DFT results

According to r²SCAN+rVV10, monolayer GeSe (SnS type) (armchair-direction strain of -2%, laterally clamped, geometry optimization from a polar state) (remark: not checked against measurements) has a lattice constant along the armchair axis of 4.523 Å, a lattice constant along the zigzag axis of 3.772 Å, a thickness between its outer atomic planes of 2.57 Å, a polar displacement of the metals along the armchair axis of 0.529 Å, an in-plane 2D polarization of 484 pC/m and an effective charge of a metal atom over its polar displacement of 4.9 e.